First-principles data

Crystal	Space group	System	Functional	Remark	Result
the reaction Ni(CO)2* → Ni(CO)* + CO* on Al/Ni-terminated NiAl(110)	-	-	rev-vdW-DF2	this method missed its lab check	activation barrier from the adsorbed reactant 0.53 eV
magnesium-doped HfO2 in the polar Pca2_1 phase, Mg on 3.12% of cation sites with compensating V_O on 1.56% of O sites	-	-1% biaxial strain relative to the polar phase's (111) plane, lowest-energy orientation for this phase, one Hf31MgO63 SQS cell	HSE06 on r2SCAN+rVV10 geometries	not checked against measurements	energy relative to the polar Pca21 film 0.0 meV per formula unit
SnO2 (P42/mnm) with Br on 3.12% of the O sites (1.7×10²¹ cm⁻³)	-	periodic array of neutral dopants, at the undoped r2SCAN lattice, site symmetry m, no spin-orbit coupling	DFT-r2SCAN	the same calculation in HSE06 missed its lab check; another form is close in energy, and other methods may prefer it	computed change in the band gap (undoped host with as many electrons in jellium) -0.012 eV; rise of the absorption edge (undoped host with as many electrons in jellium) 1.813 eV; optical effective mass (undoped host with as many electrons in jellium) 0.453 m_e; unscreened plasma energy (undoped host with as many electrons in jellium) 2.29 eV
non-crystalline In–Ga–Zn oxide with [In]:[Ga]:[Zn] = 1:3:6	-	Ga atom (bonded to 5 O; 3.62 Å from the defect) at an O vacancy (charge +2; the missing O was bonded to 1 In and 3 Zn; nearest metals Zn at 2.2 Å, In at 2.4 Å, Zn at 2.8 Å, Ga at 3.0 Å and Zn at 3.0 Å)	LAK on r2SCAN geometries	such values missed their lab check; a learned potential made the glass	quadrupole coupling C_Q of ⁷¹Ga -20.4 MHz
BN(CH3)2 on the (110) surface of tungsten	-	-	rev-vdW-DF2	this method missed its lab check	formation energy (against BH3(g), NH3(g), CH4(g) and H2(g)) -1.17 eV
decomposition SiFI2* → SiFI* + I* over Si-terminated PtSi(011), indexed with b < a < c	-	-	RPBE//rev-vdW-DF2	the saddle has no imaginary mode on a rigid slab	activation barrier from the adsorbed reactant 0.36 eV
body-centred cubic tungsten (100) substrate with a thin melt-quenched SiC coating	-	layer with 44 atoms nm⁻², mean of 2 structures, cell cross-section 161 Å²	LAK + Boltzmann transport	the same calculation in r2SCAN missed its lab check; a learned potential made the layer; the bare face reconstructs in this cell	diffuseness 1 - p of electron scattering (share of drift momentum lost, 0 if specular) 0.566; added resistivity times thickness per surface of a thick film 12.97 μΩ cm nm
InGaZnO4 with an amorphous structure	-	Ga atom (bonded to 5 O; 2.67 Å from the defect) at interstitial H (charge -1; as a hydroxyl; nearest metals Zn at 2.3 Å, Ga at 2.3 Å, In at 2.6 Å, Ga at 2.7 Å and Ga at 3.2 Å)	LAK on r2SCAN geometries	such values missed their lab check; a learned potential made the glass; it may ionize in a larger cell; metals trap two of the electrons, and in HSE06 such forms are almost never as stable as charge +1; includes a lasting rearrangement of the glass	quadrupole coupling C_Q of ⁷¹Ga 22.4 MHz
non-crystalline In–Ga–Zn oxide with [In]:[Ga]:[Zn] = 5:1:3	-	O atom (bonded to 2 In and 2 Zn; 3.57 Å from the defect) at interstitial H (charge -1; as a hydroxyl; nearest metals Ga at 2.4 Å, Ga at 2.6 Å, Zn at 2.6 Å, In at 2.7 Å and In at 2.8 Å)	HSE06 on r2SCAN geometries	such values missed their lab check; a learned potential made the glass; it may ionize in a larger cell; metals trap two of the electrons, and in HSE06 such forms are almost never as stable as charge +1; includes a lasting rearrangement of the glass	quadrupole coupling C_Q of ¹⁷O 2.62 MHz
tetragonal (P42/nmc) ZrO2 with Dy on 12.5% of the cation sites and compensating vacancies on 3.12% of the O sites	-	stress-free, one quasi-random Zr28Dy4O62 cell	r2SCAN+rVV10	-	mean Born effective charge of Dy 4.02 e; mean Born effective charge of Zr 5.39 e; mean Born effective charge of O -2.70 e
Si0.5Ge0.5(100)-(2×1), with one H on each dimer atom	-	etch step (*Si)SiF3 + HF(g) + H2O(g) → *SiH + H2O(g) + SiF4(g) (HF breaking the last Si-Si back bond, with H2O as the proton's relay; once the site has reacted with 2 HF), at a site where one Si atom starts bonded to F at 1.58, F at 1.59, F at 1.59, Si at 2.33 Å, 1.22 nm² cell	transition-state theory on ωB97M-V//r2SCAN+rVV10 with a CCSD(T) cluster correction	r2SCAN+rVV10 missed its lab check on barriers; one random arrangement of the alloy	log10 of the rate constant of crossing the barrier in s⁻¹ (from the adsorbed state, 25 °C) -15.1; log10 of the rate constant of crossing the barrier in s⁻¹ (from the adsorbed state, 250 °C) -4.4; log10 of the rate constant of crossing the barrier in s⁻¹ (from the adsorbed state, 600 °C) 1.2
TaNiP2	Pnma	r2SCAN structure, axes b < a < c	PBEsol + Boltzmann transport with a constant mean free path	not checked against measurements	transverse orbital magnetoresistance Δρ/ρ (averaged over three axes, with field times mean free path at 100 T nm) 1.8 %; transverse orbital magnetoresistance Δρ/ρ (averaged over three axes, with field times mean free path at 1000 T nm) 53 %; longitudinal orbital magnetoresistance Δρ/ρ (averaged over three axes, with field times mean free path at 100 T nm) 0.94 %; longitudinal orbital magnetoresistance Δρ/ρ (averaged over three axes, with field times mean free path at 1000 T nm) 25 %
amorphous Ga-Zn oxide (Ga:Zn = 1:1)	-	Zn atom (bonded to 3 O; to 4 O without the defect; 2.65 Å from the defect) at an O vacancy (charge +2; the missing O was bonded to 1 Ga and 3 Zn; nearest metals Ga at 2.5 Å, Zn at 2.6 Å, Zn at 2.7 Å, Zn at 2.8 Å and Ga at 3.6 Å)	DFT-r2SCAN	such values missed their lab check; a learned potential made the glass; includes a lasting rearrangement of the glass	quadrupole coupling C_Q of ⁶⁷Zn 52.0 MHz; field-gradient asymmetry η 0.55
F_O in amorphous In-Ga-Zn-O (In:Ga:Zn = 3:1:1)	-	O site with Zn–O = 2.07 Å and In–O = 2.12, 2.16, 2.22 Å before defect formation	DFT-r2SCAN	a learned potential made the glass; not checked against measurements; one site in one model	reaction energy of filling the O vacancy (negative if favourable) (from ½F2, charge 0 when empty and +1 when filled, Fermi level at the conduction band minimum) -5.12 eV; reaction energy of filling the O vacancy (negative if favourable) (from ½F2, charge +2 when empty and +1 when filled, Fermi level at the conduction band minimum) -4.84 eV
3C-SiC	F-43m, No. 216	B–B defect pair (B_{C}–B_{C}), lowest-energy configuration for each charge state	DD-r2SCAN	not checked against measurements	relaxation volume (charge -1, Fermi level at the valence band top) 9.9 Å³; relaxation volume (charge -1, Fermi level at the conduction band bottom) 10.2 Å³; slope of the formation energy with tensile biaxial strain in the (001) plane (charge -1, Fermi level at the valence band top, minimum over orientations) -229 meV/%; slope of the formation energy with tensile biaxial strain in the (001) plane (charge -1, Fermi level at the valence band top, maximum over orientations) -127 meV/%; slope of the formation energy with tensile strain under uniaxial stress along [110] (charge -1, Fermi level at the valence band top, minimum over orientations) -126 meV/%; slope of the formation energy with tensile strain under uniaxial stress along [110] (charge -1, Fermi level at the valence band top, maximum over orientations) -9 meV/%
beta-AuCd	-	relaxed using the r2SCAN functional	HSE06 + Boltzmann transport with a constant mean free path	not checked against measurements; the lattice has imaginary phonons at 295 K in one or more functionals	transverse orbital magnetoresistance Δρ/ρ (averaged over three axes, with field times mean free path at 100 T nm) 0.42 %; transverse orbital magnetoresistance Δρ/ρ (averaged over three axes, with field times mean free path at 1000 T nm) 17 %; longitudinal orbital magnetoresistance Δρ/ρ (averaged over three axes, with field times mean free path at 100 T nm) 0.17 %; longitudinal orbital magnetoresistance Δρ/ρ (averaged over three axes, with field times mean free path at 1000 T nm) 6.5 %